First-principles data

DFT-r2SCAN run on In1 Ru4 Ti5 in P4/mmm (remark: metallic, and in good metals electrons carry most of the heat) finished: ratio of bulk to shear moduli (K/G) = 1.96, compressional wave velocity = 6.06 km s⁻¹, transverse elastic wave velocity vt = 3.34 km s⁻¹, mean sound velocity vm = 3.72 km s⁻¹, Debye temperature = 446 K, minimum lattice thermal conductivity κ_min = 1.1 W/(m·K)
DFT-r2SCAN run on FrAl5S8 in C2/m finished: average volume of francium atoms by Bader partitioning = 33.9 Å³, average volume of aluminum atoms by Bader partitioning = 4.8 Å³, average volume of sulfur atoms by Bader partitioning = 27.2 Å³
r2SCAN+rVV10 shifted to the HSE06 gap run on C9H11NO6S in P-1 finished: direct absorption onset at α = 1 μm⁻¹ = 3.16 eV, theoretical onset energy in excess of the band gap Eg = 0.09 eV, direct absorption onset at α = 10 μm⁻¹ = 3.33 eV, direct optical absorption coefficient α at λ = 589 nm = 0.00 per μm, ideal solar cell efficiency for a 0.5 μm thick absorber with direct absorption only = 2.6 %
DFT-r2SCAN run on Cr1 Rh1 Ta1 Ti1 in P4mm finished: average volume of titanium atoms by Bader partitioning = 10.1 Å³, average volume of tantalum atoms by Bader partitioning = 15.0 Å³, average volume of chromium atoms by Bader partitioning = 14.1 Å³, average volume of rhodium atoms by Bader partitioning = 19.4 Å³
DFT-r2SCAN run on Si2 Y5 Zn1 in I4/mcm finished: net magnetization = 0.00 Bohr magnetons per atom
r2SCAN+rVV10 shifted to the HSE06 gap run on Bi4CdS7 in Cm finished: theoretical onset energy in excess of the band gap Eg = 0.29 eV, direct absorption onset at α = 10 μm⁻¹ = 2.38 eV, direct optical absorption coefficient α at λ = 589 nm = 1.9 per μm, ideal solar cell efficiency for a 0.5 μm thick absorber with direct absorption only = 22.6 %
r2SCAN with spin–orbit coupling run on Li1 P1 Rb2 Se4 in Fddd finished: SOC-induced valence-band spin splitting = 0.00 meV, VB spin-splitting coefficient α = 0.00 eV Å, spin-splitting energy ΔE (CB) = 0.00 meV, linear spin-splitting coefficient of the conduction band = 0.00 eV Å
DFT-r2SCAN run on Ag5 O4 P1 Se1 in P4/nmm finished: electron effective mass for density of states calculations = 0.29 mₑ, Nc at 300 K = 3.9e+18 cm^-3, energy separation between the two lowest conduction bands = 1.48 eV, hole mass = 0.71 mₑ, hole density-of-states effective mass = 1.9 mₑ, effective density of states at the valence band edge at 300 K = 6.4e+19 cm^-3